We ran r²SCAN on r²SCAN+rVV10 geometries on one Ne atom in amorphous phase of AlN (lowest-energy site in one cell, centered 2.34 Å from the nearest atom of the pristine glass, shortest contact Ne–Al 2.41 Å) (remark: not checked against measurements; a learned potential made the glass) and found that its solution energy (from the free gas, negative if bound) is 1.30 eV. When D0c AlPt3 (after r2SCAN structural relaxation) is calculated with HSE06 + Boltzmann transport with a constant mean free path (remark: not checked against measurements; the lattice has imaginary phonons at 295 K in one or more functionals), the transverse orbital magnetoresistance Δρ/ρ (averaged over three axes, with field times mean free path at 100 T nm) is 1.7 %, the transverse orbital magnetoresistance Δρ/ρ (averaged over three axes, with field times mean free path at 1000 T nm) is 33 %, the longitudinal orbital magnetoresistance Δρ/ρ (averaged over three axes, with field times mean free path at 100 T nm) is 0.98 % and the longitudinal orbital magnetoresistance Δρ/ρ (averaged over three axes, with field times mean free path at 1000 T nm) is 19 %. When an O atom (neighbours Zn at 1.99 Å (which has 4 O), Zn at 2.01 Å (4 O), Zn at 2.11 Å (4 O), In at 2.18 Å (6 O)) in amorphous indium gallium zinc oxide with an atomic ratio of In:Ga:Zn = 1:1:4 (defect-free, melt-quenched sample 4, broadened by 1 eV, energy scale aligned to the experimental peak of ZnO) is calculated with r²SCAN with half a core hole (remark: such values missed their lab check; a learned potential made the glass), the onset of the O K-edge absorption (where the cross-section reaches 0.25 Mb) is 531.79 eV, the centroid of the O K-edge absorption (over 528 to 548 eV) is 538.36 eV, the peak energy of the O K-edge absorption (1st of 2 peaks) is 535.7 eV and the peak energy of the O K-edge absorption (2nd of 2 peaks) is 543.9 eV. We ran transition-state theory on rev-vdW-DF2//r²SCAN+rVV10 on the reaction HfCp(NMe2)3 → C11H22HfN3* + H* (by C-H scission; HfCp(NMe2)3 = (cyclopentadienyl)tris(dimethylamido)hafnium) at a full inhibitor layer of benzotriazole (bound by benzotriazole → C6H5N3*; 2.0 per nm²), less one molecule per cell, on W (110), bare (surface cell area 1.48 nm², p = 10 Pa) (remark: not checked against measurements; assumes that the H is carried off; with estimated vibrations) and found that its log10 of the net rate per site in s⁻¹, ignoring competing reactions (150 °C) is 0.7, its log10 of the net rate per site in s⁻¹, ignoring competing reactions (250 °C) is 2.9 and its log10 of the net rate per site in s⁻¹, ignoring competing reactions (350 °C) is 1.9. When H2O adsorbed on a full inhibitor layer of butylphosphonic acid (bound by BuPO3H2 + OH* → PC4H10O3* + H2O; 5.4 per nm²) on a-Al2O3 slab with 7.2 surface OH per nm² (surface cell area 1.11 nm², p = 10 Pa) is calculated with transition-state theory on HSE06-D3(BJ)//r²SCAN+rVV10 (remark: r2SCAN+rVV10 missed its lab check on layers' densities and losses; one patch of a glass that a learned potential made; the reference surface relaxed to a lower form; the slab has a lower form), the log10 of the equilibrium fractional coverage by the intact molecule, ignoring reactions (250 °C) is -8.3. When an O atom (neighbours Zn at 1.87 Å (which has 4 O), Zn at 1.89 Å (4 O), In at 2.12 Å (5 O); 2.62 Å from the defect) at interstitial H (charge 0; as H on metal; nearest metals Zn at 1.7 Å, In at 2.4 Å, Zn at 2.7 Å, Zn at 3.0 Å and Zn at 3.8 Å) in amorphous InGaZnO4 of low density (5.53 g/cm³) is calculated with HSE06 on r²SCAN geometries (remark: a learned potential made the glass; the structure isn't a minimum in HSE06; this form is never the stable one in HSE06), the net s spin on the atom (in its PAW sphere) is 0.004 electrons and the net p spin on the atom (in its PAW sphere) is 0.129 electrons. When Mo replacing Ga in GaN (gallium(III) nitride) (defect charge +1, spin magnetic moment 2 μB) is calculated with PBEsol (partly with r²SCAN force constants) + T-matrix (remark: not checked against measurements; the defect's scattering is probably a little low; a weak resonance can come from the cell's size; leaves out scattering by the defect's spin or reorientation; from a small supercell, whose images affect the defect strongly), the resonant phonon-scattering frequency is 3.0 THz. When Sb on Zr's site in amorphous Zr61Ni39 (mean over sites) is calculated with r²SCAN (remark: a learned potential made the glass), the magnetic moment of Sb is 0.0 μB and the distance from Sb to its nearest atom is 2.56 Å. When HI on clean Mo(110) (coverage 0.89 × 10¹⁴ cm⁻², molecular state) is calculated with r²SCAN+rVV10 (remark: this method missed its lab check; at best metastable, as a reacted form is lower in r2SCAN+rVV10), the adsorption energy (negative if bound) is -1.01 eV. When tetragonal (P42/nmc) HfO2:Sm with Sm at a cation-site fraction of 18.8% and compensating V_O at an O-site fraction of 4.69% (zero stress, one Hf26Sm6O61 special quasirandom structure (SQS)) is calculated with HSE (remark: the same calculation in r2SCAN+rVV10 missed its lab check; the tetragonal cell is distorted, and is tetragonal only on average; the cell is held, and may deform if free; nearer to cubic than to tetragonal), the mean static permittivity (at fixed strain) is 28.8, the lowest principal static permittivity (at fixed strain) is 25.2, the middle principal static permittivity (at fixed strain) is 29.0 and the highest principal static permittivity (at fixed strain) is 32.2. We ran transition-state theory on r²SCAN+rVV10 on the reaction SiH4(g) → SiH3* + H* (dissociative adsorption; SiH3 goes to the Ge atom and H to the Si atom) at the two atoms of one dimer (bare Si and bare Ge) on Si0.75Ge0.25 (001) 2x1, clean, fully strained to Si, in-plane strain −1.0% (2.36 nm² slab cell) (remark: this method missed its lab check on barriers; one random arrangement of the alloy) and found that its log10 of the rate constant of crossing the barrier in s⁻¹ (from the adsorbed state, 800 °C) is 10.6 and its log10 of the rate constant of crossing the barrier in s⁻¹ (from the adsorbed state, 1000 °C) is 10.9. When the Cu adatom on the Al-terminated (11-1) surface of C2/m CuAl (outermost atoms shifted to the lowest minimum found at (1×1) periodicity, cell choice β = 125°) is calculated with GGA-PBEsol (remark: the same calculation in r2SCAN missed its lab check on pure metals' adatoms; its lowest form is Cu on Al's site plus Al adatom; a lower form of the defect may exist; this form of the face wouldn't be stable in equilibrium; the path runs obliquely to this direction), the migration barrier (along [1-10]) is 0.68 eV, the activation energy of diffusion, formation plus migration (along [1-10], stoichiometric crystal at 300 °C) is 1.16 eV, the migration barrier counted from the lowest metastable state on its path (along [1-10]) is 0.49 eV, the migration barrier (across [1-10]) is 0.68 eV, the activation energy of diffusion, formation plus migration (across [1-10], stoichiometric crystal at 300 °C) is 1.16 eV and the migration barrier counted from the lowest metastable state on its path (across [1-10]) is 0.49 eV. We ran ωB97M-V with measured sublimation enthalpies on the reaction 1/2 [Al(N(CH3)2)3]2(g) + 1/3 [CuI]3(g) → Cu(s) + Al(N(CH3)2)2I(g) + CH3NCH2(g) + 1/2 H2(g) (remark: this method missed its lab check) and found that its reaction enthalpy at 298 K is 1.72 eV. When dissociative electron attachment to gas-phase PH producing P⁻ and H is calculated with B2GP-PLYP-D3(BJ)//ωB97X-D3(BJ) (remark: not checked against measurements), the thermochemical threshold energy at 0 K is 2.33 eV. We ran transition-state theory with Eckart tunneling on PW6B95-D3(BJ)//ωB97X-D3(BJ) on the protolysis reaction TiCl4(g) + (CH3)3CNH2(g) → Ti((CH3)3CNH)Cl3(g) + HCl(g) (remark: the same calculation in ωB97M-V missed its lab check on rates) and found that its log10 of the rate constant in cm³ molecule⁻¹ s⁻¹ (100 °C, high-pressure limit) is -22.3, its log10 of the rate constant in cm³ molecule⁻¹ s⁻¹ (200 °C, high-pressure limit) is -20.7, its log10 of the rate constant in cm³ molecule⁻¹ s⁻¹ (300 °C, high-pressure limit) is -19.7 and its log10 of the rate constant in cm³ molecule⁻¹ s⁻¹ (400 °C, high-pressure limit) is -18.9. When the gas-phase reaction GeMe3(OiPr) → GeMe3(OH) + propene is calculated with r²SCAN-D4//PBE0-D3(BJ) (remark: not checked against measurements), the reaction enthalpy at 298 K is 64.7 kJ/mol. When Ti on Si's site in Ti5Si3 in P63/mcm is calculated with RPBE + dilute-defect thermodynamics with r²SCAN vibrations (remark: not checked against measurements), the log10 of the equilibrium concentration per lattice site at 400 °C (stoichiometric crystal) is -10.8, the log10 of the equilibrium concentration per lattice site at 400 °C (0.2 at.% excess Si) is -23.9 and the log10 of the equilibrium concentration per lattice site at 400 °C (0.2 at.% excess Ti) is -2.7. We ran ωB97X-D3(BJ) on gaseous RuCl2Br2⁻ (quartet, anion of: dibromodichlororuthenium) and found that its Hirshfeld charge on the Ru atom is 0.34 e, its Hirshfeld charge on each Cl atom is -0.34 e, its Hirshfeld charge on each Br atom is -0.33 e, its Hirshfeld spin population on the Ru atom is 2.45, its Hirshfeld spin population on each Cl atom is 0.14 and its Hirshfeld spin population on each Br atom is 0.13. When TaF(NH2)⁺ formation from gas-phase TaF2(NH2) (e⁻ + TaF2(NH2) → TaF(NH2)⁺ + F + 2e⁻) is calculated with CCSD(T)//ωB97X-D3(BJ) (remark: not checked against measurements; a ground state's spin is unsure), the thermochemical threshold energy at 0 K is 13.89 eV. We ran HSE06 (relaxed in HSE06) on a single O2 molecule in an interstitial position in amorphous 1:5 In-Zn oxide (void-edge site that at charge 0 holds end-on triplet O2, distal O not bonded to a metal, proximal O 2.27 Å from Zn, EF at the conduction band bottom, measured against gas-phase O2) (remark: a learned potential made the glass; not checked against measurements, and a related check on crystals missed; without dispersion; one site in one model) and found that its formation energy (charge 0) is 1.69 eV, its formation energy (charge -1) is 0.81 eV and its formation energy (charge -2) is -0.17 eV. We ran scalar-relativistic ωB97M-V on a free pair of neutral scandium and indium atoms (lowest-energy state found, with respect to the isolated atoms) (remark: not checked against measurements) and found that its interaction energy (0.3 Å apart) is 6931.4 eV, its interaction energy (0.35 Å apart) is 4669.1 eV, its interaction energy (0.4 Å apart) is 3274.7 eV, its interaction energy (0.45 Å apart) is 2370.9 eV, its interaction energy (0.5 Å apart) is 1766.4 eV and its interaction energy (0.6 Å apart) is 1016.0 eV. We ran detailed balance with unit sticking on optB88-vdW//rev-vdW-DF2 on Zn(Me-amd)(C2H5) adsorbed on Ni(111) (Me-amd: N,N'-dimethylacetamidinate) (remark: the same calculation in rev-vdW-DF2 missed its lab check on binding energies; some starts fell apart, so it may be short-lived) and found that its log10 of the desorption rate constant in s⁻¹ (200 °C) is -6.5, its log10 of the desorption rate constant in s⁻¹ (300 °C) is -1.7 and its log10 of the desorption rate constant in s⁻¹ (400 °C) is 1.6. When an O atom (bonded to 1 Ga and 2 Zn; 3.55 Å from the defect) at interstitial H (charge +1; as a hydroxyl; nearest metals Zn at 2.4 Å, In at 2.6 Å, In at 2.6 Å, Ga at 2.9 Å and Ga at 3.0 Å) in amorphous indium gallium zinc oxide with an atomic ratio of In:Ga:Zn = 1:2:1 is calculated with r²SCAN (remark: not checked against measurements; a learned potential made the glass; without the cell's charged background, about 0.2 eV higher per unit of positive charge; with the core hole its sign may differ), the initial-state O 1s binding-energy shift (relative to its element's mean in the defect-free film) is -0.06 eV and the initial-state O 1s binding-energy shift (relative to the same atom without the defect) is 0.19 eV. We ran optB88-vdW//rev-vdW-DF2 on the (102) surface plane of IrSi (iridium monosilicide) in Pnma, no. 62 (outer planes as cut: Si/Ir/Ir/Si at depths of 0.0/0.6/1.1/1.7 Å, axes: 5.6 × 3.3 × 6.3 Å) (remark: not checked against measurements) and found that its surface energy is 2.71 J/m². We ran r²SCAN+rVV10 on a free-standing HfO2 slab (parent phase: polar orthorhombic Pca21, orientation: (100), cation layers: 6) (biaxially strained by +3%, bare surfaces, polar axis [001]) (remark: not checked against measurements; it may have no barrier to the lower form; only metastable) and found that its polar displacement in the film's middle as a share of the bulk's (along the bulk's direction) is 61 %, its polar displacement of the cations relative to the anions in the film's middle (in-plane magnitude) is 0.173 Å and its polar displacement of the cations relative to the anions in the film's middle (out-of-plane magnitude) is 0.000 Å. We ran transition-state theory on optB88-vdW//r²SCAN+rVV10 (no better than guessing on published processes) on the initial uptake of pentakis(dimethylamido)tantalum with no inhibitor on bare W(110) vs. methylated amorphous SiO2 standing in for SiOCH, σ(Si-CH3) = 2.8 nm⁻², σ(OH) = 1.4 nm⁻² (gas-phase precursor at a pressure of 10 Pa) (remark: r2SCAN+rVV10 missed its lab check on sticking probabilities; first steps on ideal surfaces, not a film's selectivity; one patch of a glass that a learned potential made; the slab may have a lower form; this approach missed its lab check on selectivity; uptake on W(110) may be too high) and found that its log10 of the uptake rate on W(110) over that on SiOCH (150 °C) is 0.0, its log10 of the uptake rate on W(110) over that on SiOCH (250 °C) is 0.0 and its log10 of the uptake rate on W(110) over that on SiOCH (350 °C) is 0.0. We ran optB88-vdW//r²SCAN+rVV10 on an inhibitor layer of butanoic acid (bound by nPrCOOH + OH* → C4H7O2* + H2O) on SiOCH, modeled as methylated amorphous SiO2 with 2.8 Si-CH3 and 1.4 OH per nm² (lateral cell area: 1.45 nm²) (remark: r2SCAN+rVV10 missed its lab check on layers' densities and losses; another form might fill its gaps; one patch of a glass that a learned potential made; the slab may have a lower form) and found that its saturation coverage (until sites run out or further molecules gain over 0.6 eV less than the first) is 0.7 molecules per nm². When the gas-phase reaction LaCp3 + H2O → LaCp2(OH) + CpH is calculated with transition-state theory on CCSD(T)//PBE0-D3(BJ) (remark: not checked against measurements; the saddle lies below the separated products; the barrier from the reactants' complex may be much higher), the log10 of the rate per molecule in s⁻¹ under 100 Pa of the co-reactant (200 °C) is -1.1, the log10 of the rate per molecule in s⁻¹ under 100 Pa of the co-reactant (300 °C) is -0.4 and the log10 of the rate per molecule in s⁻¹ under 100 Pa of the co-reactant (400 °C) is 0.2. We ran rev-vdW-DF2 on phenol adsorbed on Ru(0001), with a quarter layer of O in hcp hollows (2×2) (coverage 0.99 × 10¹⁴ cm⁻², molecular state) (remark: not checked against measurements) and found that its adsorption energy (negative if bound) is -0.98 eV. We ran HSE on Ga on Si's site next to Ga on Si's site in diamond cubic Si in Fd-3m (in its lowest form at each charge) (remark: the pair may not be bound) and found that its lowest principal value of the elastic dipole (positive if it expands the crystal) (charge -2, Fermi level at the valence band top) is 3.8 eV, its middle principal value of the elastic dipole (positive if it expands the crystal) (charge -2, Fermi level at the valence band top) is 4.1 eV and its highest principal value of the elastic dipole (positive if it expands the crystal) (charge -2, Fermi level at the valence band top) is 4.1 eV. When gaseous HfCl(OH)2⁺ (singlet, cation of: chlorodihydroxohafnium) is calculated with ωB97X-D3(BJ), the zero-point energy is 0.746 eV, the lowest harmonic wavenumber is 97 cm-1 and the highest harmonic wavenumber is 3912 cm-1. We ran PBEsol ΔSCF on r²SCAN+rVV10 geometries on a Ga atom (in C2H5Ga; bonded to C, and to O and 2 Ir of the surface) of reacted GaEt3 (split into C2H5Ga (on Ir and O), C2H5 (on O) and C2H5 (on Ir)) on (2×2) phase of fcc-site O on Ir(111) at 1/4 ML coverage (adsorbate coverage of 0.98 per nm²) (remark: not checked against measurements; other products may be lower) and found that its core-level Ga 2p3/2 binding-energy shift (relative to Ga bonded to 3 C in gaseous GaEt3, after adding the adsorbate-free surface's work function) is -0.87 eV.